Simulation summary

r2SCAN meta-GGA predicts that orthorhombic ordered EuIrAs<sub>0.5</sub>P<sub>0.5</sub> (Pmc2<sub>1</sub>, #26) has a D<sub>calc</sub> of 10.53 g/cm³, a cohesive energy of 5.22 eV per atom and a N(E<sub>F</sub>) of 1.05 per eV per atom.
r2SCAN meta-GGA gives trigonal Li<sub>2</sub>BaW<sub>2</sub>O<sub>8</sub> (P-3, #147) a D<sub>calc</sub> of 4.76 g/cm³, an energy relative to competing phases of 44 meV/atom and a cohesive energy of 5.96 eV per atom.
r2SCAN+rVV10 predicts that orthorhombic cesium lead bromide has a D<sub>calc</sub> of 4.92 g/cm³, an energy relative to competing phases of 14 meV/atom and a cohesive energy of 3.14 eV per atom. In the lab, it shows a density of 4.86 g/cm³ (orthorhombic).
HSE06 hybrid DFT gives HoTaO4 (C2/c) a D<sub>calc</sub> of 9.39 g/cm³ and an energy relative to competing phases of 6 meV/atom.
r2SCAN+rVV10 predicts that black zinc diphosphide has a D<sub>calc</sub> of 3.63 g/cm³, an energy relative to competing phases of -108 meV/atom and a cohesive energy of 3.24 eV per atom. In the lab, ZnP2 (P21/c) shows a density of 3.55 g/cm³ (β, monoclinic).
r2SCAN+U predicts that monoclinic Ca<sub>2</sub>CuUO<sub>6</sub> (P2/m, #10) has a D<sub>calc</sub> of 6.43 g/cm³ and an energy relative to competing phases of 68 meV/atom.
DFT (PBE) gives monoclinic Lu<sub>2</sub>TiO<sub>5</sub> (C2/c, #15) a D<sub>calc</sub> of 7.71 g/cm³, an energy relative to competing phases of 71 meV/atom and a cohesive energy of 6.97 eV per atom.
r2SCAN meta-GGA predicts that Hf3Ni2Os3B2 (Pmc21) has a D<sub>calc</sub> of 15.36 g/cm³, an energy relative to competing phases of 18 meV/atom, a cohesive energy of 7.16 eV per atom and a N(E<sub>F</sub>) of 0.33 per eV per atom.
r2SCAN meta-GGA gives orthorhombic LaPtZn<sub>2</sub> (Cmcm, #63) a D<sub>calc</sub> of 9.66 g/cm³, an energy relative to competing phases of 12 meV/atom, a cohesive energy of 3.91 eV per atom and a N(E<sub>F</sub>) of 0.46 per eV per atom.
r2SCAN meta-GGA gives orthorhombic CsYZnS<sub>3</sub> (Cmcm, #63) a D<sub>calc</sub> of 3.87 g/cm³, an energy relative to competing phases of -23 meV/atom and a cohesive energy of 4.30 eV per atom.
r2SCAN+rVV10 gives orthorhombic Cs<sub>3</sub>CdTl<sub>5</sub> (Cmcm, #63) a D<sub>calc</sub> of 7.00 g/cm³, an energy relative to competing phases of 29 meV/atom, a cohesive energy of 1.88 eV per atom and a N(E<sub>F</sub>) of 0.36 per eV per atom.
DFT (PBE) gives monoclinic MnCl<sub>2</sub> (manganese(II) chloride) (P2/m, #10) a D<sub>calc</sub> of 3.04 g/cm³, an energy relative to competing phases of 22 meV/atom and a cohesive energy of 3.35 eV per atom. Experiment gives MnCl2 (C19, R-3m) a density of 2.977 g/cm³. Experiment gives MnCl2 (R-3m) a cohesive energy of 240.4 kcal/mol.
r2SCAN meta-GGA predicts that monoclinic Rb<sub>2</sub>CeBr<sub>4</sub>F<sub>2</sub> (C2/m, #12) has a D<sub>calc</sub> of 3.67 g/cm³, an energy relative to competing phases of 63 meV/atom and a cohesive energy of 3.89 eV per atom.
r2SCAN meta-GGA predicts that Ba2PdWO6 (Fm-3m) has a D<sub>calc</sub> of 7.78 g/cm³, an energy relative to competing phases of 64 meV/atom and a cohesive energy of 5.73 eV per atom.
r2SCAN+rVV10 predicts that orthorhombic RbAg<sub>2</sub>VS<sub>4</sub> (Ama2, #40) has a D<sub>calc</sub> of 3.93 g/cm³, an energy relative to competing phases of 10 meV/atom and a cohesive energy of 3.84 eV per atom.
r2SCAN+rVV10 gives tetragonal La<sub>2</sub>GdO<sub>4</sub>Br (P4/mmm, #123) a D<sub>calc</sub> of 6.40 g/cm³ and a cohesive energy of 6.73 eV per atom.